DFT results

## Cl diffusion along the coherent interface of Rh(111) with Ru(0001), 1:1 coincidence cell, rotation angle 0°, Ru strained by -0.6% and -0.6%
PBEsol results
remark: the same calculation in r2SCAN missed its lab check; an idealized interface
E(substitutional Cl) − E(most stable Cl state there): 0.00 eV
excess energy of the Cl_Rh–V_Rh defect complex over the most favorable Cl state there: 0.74 eV
energy of the Cl interstitial/interstitialcy relative to the lowest-energy Cl configuration there: 2.53 eV

## migration of Cl along a Σ3 [1-10](112) symmetric tilt grain boundary in fcc-Rh
RPBE results
remark: the same calculation in r2SCAN missed its lab check
E(substitutional Cl) − E(most stable Cl state there): 0.00 eV
excess energy of the Cl_Rh–V_Rh defect complex over the most favorable Cl state there: 0.59 eV
energy of the Cl interstitial/interstitialcy relative to the lowest-energy Cl configuration there: 0.95 eV